compound & space group & case & theory & computed E_g [eV] & measured \\
\hline
WO3 & R3c & - & hybrid DFT (HSE06) & 3.53 & WO3 (P21/c): band gap = 2.76 eV \\
Na4HgO3 & C2/c & - & hybrid DFT (HSE06) & 2.64 & - \\
Mg16Te15 & I-43m & no spin & r2SCAN+rVV10 & 2.35 & - \\
RhAl31Sb8As24 & R3m & - & hybrid DFT (HSE06) & 0.80 & - \\